[GGA-PBEsol] Cr1 Fe2 Rh1(1 0 0) (space group I4/mmm), t_film = 7.2 Å (remark: doubtful): DOS near E_F (about ±0.2 eV) = 1.193 states/eV per atom, near-E_F spin polarization = -26.38 %, maximum local spin moment = 3.048 Bohr magnetons
[r²SCAN] Co1 Ni3 Pd3(112̄0) (space group R3m), t_film = 3.9 Å: DOS near E_F (about ±0.2 eV) = 0.875 states/eV per atom, near-E_F spin polarization = -60.15 %, maximum local spin moment = 2.192 Bohr magnetons
[DFT-LDA] Na1 S2 Zr1(112̄0) (space group R3̄m), t_film = 3.6 Å: DOS near E_F (about ±0.2 eV) = 0.990 states/eV per atom
[r2SCAN+SOC] Au1 Zn5(101̄0) (space group P6̄2m), t_film = 8.2 Å (remark: doubtful): DOS near E_F (about ±0.2 eV) = 0.282 states/eV per atom